First-principles data

## vacant O site near the boundary between non-crystalline Al<sub>2</sub>O<sub>3</sub> and non-crystalline InGaZnO<sub>4</sub>, 2.5 Å into the amorphous InGaZnO4 from interface 2, at a site bonded to 1 Ga + 2 In + 1 Zn
HSE results
remark: one site in one model; shallow levels aren't counted; a nearby site is lower; a lower state of another sort isn't counted; a lower structure may be missing
most stable defect charge state with the Fermi energy at the amorphous InGaZnO<sub>4</sub> valence-band edge: 2 e
stable charge state with the Fermi level at the conduction band minimum of a-InGaZnO<sub>4</sub>: 0.00 e

## O vacancy decorated with 2 Cl atoms near the amorphous SiO<sub>2</sub>/amorphous InGaZnO<sub>4</sub> interface, 0.8 Å into the amorphous InGaZnO4 from interface 1
r²SCAN results
remark: one site in one model; shallow levels aren't counted; includes a wider rearrangement of the stack; its depth differs with its charge
most stable defect charge state with the Fermi energy at the amorphous InGaZnO<sub>4</sub> valence-band edge: 2 e
stable charge state with the Fermi level at the conduction band minimum of a-InGaZnO<sub>4</sub>: 0.00 e